r2SCAN with spin-orbit coupling predicts that SrCa3O4 (space group Pm-3m) has a spin splitting at the bottom of the conduction band with the r2SCAN meta-GGA of 0.000 meV, a linear-in-k spin-splitting parameter of the conduction band edge from r²SCAN of 0.00 eV Å, a relative weight of the Rashba component in the r2SCAN conduction-band-edge spin texture of 0.00 % and a valley splitting energy at the top of the valence band with the r2SCAN meta-GGA of 0.000 meV.

r2SCAN with spin-orbit coupling predicts that the yttrium bismuth selenide YBiSe3 (space group #160) has a spin splitting at the bottom of the conduction band with the r2SCAN meta-GGA of 271 meV, a linear-in-k spin-splitting parameter of the conduction band edge from r²SCAN of 2.74 eV Å, a relative weight of the Rashba component in the r2SCAN conduction-band-edge spin texture of 100 %, a fraction of the CBM spin texture along a single axis (r2SCAN) of 50 %, an overall weight of one spin axis in the CB-edge spin texture with the r2SCAN meta-GGA of 50 % and a valley splitting energy at the top of the valence band with the r2SCAN meta-GGA of 0.000 meV.